We ran PBEsol on HSE06 geometries on the Zr_Al–Hf_Al center in wurtzite AlN (#186) (charge +1, spin 1/2, about C1 symmetry, nucleus: Al with 4 N at 1.88 to 1.90 Å, 5.43 Å from the atom with the most spin, mean of 2 alike) (remark: the isotropic part lacks core polarization) and found that its a_iso(²⁷Al) is 15.2 MHz and its ²⁷Al anisotropic hyperfine constant b (A∥ = a + 2b) is 0.68 MHz.
When S_O in alpha-Al2O3 (#167) (charge +1, spin 1/2, about C2 symmetry, nucleus: Al with 5 O at 1.77 to 2.06 Å and 1 S at 2.13 Å, 2.13 Å from the atom with the most spin, mean of 2 alike) is calculated with DD-PBE0 on HSE06 geometries (remark: this charge is never the stable one; the isotropic part lacks core polarization), the a_iso(²⁷Al) is -15.1 MHz and the ²⁷Al anisotropic hyperfine constant b (A∥ = a + 2b) is 0.25 MHz.